Simulation summary

We ran r2SCAN+rVV10 with HSE06 band edges on rock-salt LiF(100) covered by tetragonal Cu2CdSnS4(001) and found that its band offset VBM(Cu2CdSnS4) − VBM(LiF) is 4.28 eV and its band offset CBM(Cu2CdSnS4) − CBM(LiF) is -6.49 eV.
We ran r2SCAN+rVV10 with HSE06 band edges on cubic MgSe2(100) covered by tetragonal BiOBr(001) and found that its band offset VBM(BiOBr) − VBM(MgSe2) is -2.04 eV and its band offset CBM(BiOBr) − CBM(MgSe2) is -1.91 eV.
We ran r2SCAN+rVV10 with HSE06 band edges on Pm-3m BaSnO3(110) on Fm-3m ZrO2(110) and found that its band offset VBM(BaSnO3) − VBM(ZrO2) is -0.417 eV and its band offset CBM(BaSnO3) − CBM(ZrO2) is -2.83 eV.
When cubic CaO(100) covered by cubic SrO(100) is calculated with r2SCAN+rVV10 with HSE06 band edges, the band offset VBM(SrO) − VBM(CaO) is 0.0739 eV and the band offset CBM(SrO) − CBM(CaO) is -0.463 eV.
We ran r2SCAN+rVV10 with HSE06 band edges on P42/mnm MgF2(100) on P2/c MgWO4(010) and found that its band offset VBM(MgF2) − VBM(MgWO4) is -2.40 eV and its band offset CBM(MgF2) − CBM(MgWO4) is 2.42 eV.
When zircon-type YVO4(100) covered by trigonal MgCl2(0001) is calculated with r2SCAN+rVV10 with HSE06 band edges, the band offset VBM(MgCl2) − VBM(YVO4) is -0.449 eV and the band offset CBM(MgCl2) − CBM(YVO4) is 2.10 eV.
We ran r2SCAN+rVV10 with HSE06 band edges on orthorhombic GeS(100) covered by cubic BaTe(100), lattice match 2 and found that its band offset VBM(BaTe) − VBM(GeS) is 0.162 eV and its band offset CBM(BaTe) − CBM(GeS) is 0.517 eV.
We ran r2SCAN+rVV10 with HSE06 band edges on cubic CsPbCl3(100) covered by cubic NaBr(100) and found that its band offset VBM(NaBr) − VBM(CsPbCl3) is -1.83 eV and its band offset CBM(NaBr) − CBM(CsPbCl3) is 1.96 eV.
We ran r2SCAN+rVV10 with HSE06 band edges on monoclinic As2Te3(201) covered by zinc-blende ZnTe(110) and found that its band offset VBM(ZnTe) − VBM(As2Te3) is -0.0430 eV and its band offset CBM(ZnTe) − CBM(As2Te3) is 1.33 eV.
When Pnma SnSe(100) on Fm-3m PbTe(111) is calculated with r2SCAN+rVV10 with HSE06 band edges, the band offset VBM(SnSe) − VBM(PbTe) is -0.569 eV and the band offset CBM(SnSe) − CBM(PbTe) is 0.0281 eV.
We ran r2SCAN+rVV10 with HSE06 band edges on C2/c Ba2ZnO3(001) on Pnma SnSe(100) and found that its band offset VBM(Ba2ZnO3) − VBM(SnSe) is -2.17 eV and its band offset CBM(Ba2ZnO3) − CBM(SnSe) is 1.31 eV.
When cubic ZnSe(100) covered by tetragonal BaTiO3(100), lattice match 2 is calculated with r2SCAN+rVV10 with HSE06 band edges, the band offset VBM(BaTiO3) − VBM(ZnSe) is -1.70 eV and the band offset CBM(BaTiO3) − CBM(ZnSe) is -0.762 eV.
We ran r2SCAN+rVV10 with HSE06 band edges on hexagonal PrBr3(10-10) covered by cubic CdS(110) (remark: 4f levels left out) and found that its band offset VBM(CdS) − VBM(PrBr3) is 1.05 eV and its band offset CBM(CdS) − CBM(PrBr3) is -1.15 eV.
When trigonal Ge2Sb2Te5(0001) covered by β-PbF2(111) is calculated with r2SCAN+rVV10 with HSE06 band edges, the band offset VBM(PbF2) − VBM(Ge2Sb2Te5) is -2.60 eV and the band offset CBM(PbF2) − CBM(Ge2Sb2Te5) is 2.49 eV.
We ran r2SCAN+rVV10 with HSE06 band edges on rhombohedral GeTe(11-20) covered by thortveitite-type In2Si2O7(110) and found that its band offset VBM(In2Si2O7) − VBM(GeTe) is -3.64 eV and its band offset CBM(In2Si2O7) − CBM(GeTe) is 0.433 eV.
We ran r2SCAN+rVV10 with HSE06 band edges on sillenite Bi12GeO20(110) covered by rock-salt LiF(100) and found that its band offset VBM(LiF) − VBM(Bi12GeO20) is -3.08 eV and its band offset CBM(LiF) − CBM(Bi12GeO20) is 5.40 eV.
When orthorhombic Sb2Se3(101) covered by cubic NaCl(110), lattice match 3 is calculated with r2SCAN+rVV10 with HSE06 band edges, the band offset VBM(NaCl) − VBM(Sb2Se3) is -1.89 eV and the band offset CBM(NaCl) − CBM(Sb2Se3) is 3.46 eV.
When tetragonal TeO2(110) covered by trigonal MgBr2(0001) is calculated with r2SCAN+rVV10 with HSE06 band edges, the band offset VBM(MgBr2) − VBM(TeO2) is -1.81 eV and the band offset CBM(MgBr2) − CBM(TeO2) is -0.475 eV.
When cubic PbS(100) covered by tetragonal Ba3In2O6(001) is calculated with r2SCAN+rVV10 with HSE06 band edges, the band offset VBM(Ba3In2O6) − VBM(PbS) is -2.26 eV and the band offset CBM(Ba3In2O6) − CBM(PbS) is -0.592 eV.
We ran r2SCAN+rVV10 with HSE06 band edges on orthorhombic ScAlN2(010) [wurtzite (10-10)] covered by cubic NaBr(110) and found that its band offset VBM(NaBr) − VBM(ScAlN2) is -2.75 eV and its band offset CBM(NaBr) − CBM(ScAlN2) is -1.62 eV.
When monoclinic LaNbO4(22-1) covered by tetragonal AgAlS2(101) is calculated with r2SCAN+rVV10 with HSE06 band edges, the band offset VBM(AgAlS2) − VBM(LaNbO4) is 2.08 eV and the band offset CBM(AgAlS2) − CBM(LaNbO4) is 0.0147 eV.
When tetragonal BaTe3(101) covered by trigonal MgCl2(0001) is calculated with r2SCAN+rVV10 with HSE06 band edges, the band offset VBM(MgCl2) − VBM(BaTe3) is -4.06 eV and the band offset CBM(MgCl2) − CBM(BaTe3) is 1.56 eV.
We ran r2SCAN+rVV10 with HSE06 band edges on tetragonal Pb2ZrTiO6(100) [perovskite (110)] covered by tetragonal KrF2(112) and found that its band offset VBM(KrF2) − VBM(Pb2ZrTiO6) is -1.99 eV.
We ran r2SCAN+rVV10 with HSE06 band edges on Cmc21 Si2N2O(010) on Fd-3m Si(111) and found that its band offset VBM(Si2N2O) − VBM(Si) is -2.42 eV and its band offset CBM(Si2N2O) − CBM(Si) is 3.12 eV.
When Fm-3m BaF2(111) on P63/mmc BN(0001) is calculated with r2SCAN+rVV10 with HSE06 band edges, the band offset VBM(BaF2) − VBM(BN) is -2.44 eV and the band offset CBM(BaF2) − CBM(BN) is 0.877 eV.
When ferroelectric orthorhombic ZrO2(100) covered by cubic ScN(100) is calculated with r2SCAN+rVV10 with HSE06 band edges, the band offset VBM(ScN) − VBM(ZrO2) is 2.53 eV and the band offset CBM(ScN) − CBM(ZrO2) is -2.05 eV.
When orthorhombic LiC(112) covered by cubic ZnS(110), lattice match 2 is calculated with r2SCAN+rVV10 with HSE06 band edges, the band offset VBM(ZnS) − VBM(LiC) is 1.28 eV and the band offset CBM(ZnS) − CBM(LiC) is 0.0398 eV.
When ferroelectric orthorhombic ZrO2(210) covered by α-BiNbO4(010) is calculated with r2SCAN+rVV10 with HSE06 band edges, the band offset VBM(BiNbO4) − VBM(ZrO2) is 0.291 eV and the band offset CBM(BiNbO4) − CBM(ZrO2) is -1.07 eV.
When rhombohedral RbYS2(10-14) covered by rhombohedral KLaO2(0001) is calculated with r2SCAN+rVV10 with HSE06 band edges, the band offset VBM(KLaO2) − VBM(RbYS2) is 1.33 eV and the band offset CBM(KLaO2) − CBM(RbYS2) is 3.24 eV.
When cubic ErNiSb(110) covered by cubic LiBr(110) is calculated with r2SCAN+rVV10 with HSE06 band edges (remark: 4f levels left out), the band offset VBM(LiBr) − VBM(ErNiSb) is -3.99 eV and the band offset CBM(LiBr) − CBM(ErNiSb) is 1.75 eV.
We ran r2SCAN+rVV10 with HSE06 band edges on monoclinic BiO2(100) covered by tetragonal KAlF4(102) and found that its band offset VBM(KAlF4) − VBM(BiO2) is -3.77 eV and its band offset CBM(KAlF4) − CBM(BiO2) is 3.62 eV.
We ran r2SCAN+rVV10 with HSE06 band edges on orthorhombic YCuS2(100) covered by tetragonal SnF4(001) and found that its band offset VBM(SnF4) − VBM(YCuS2) is -4.79 eV and its band offset CBM(SnF4) − CBM(YCuS2) is -1.89 eV.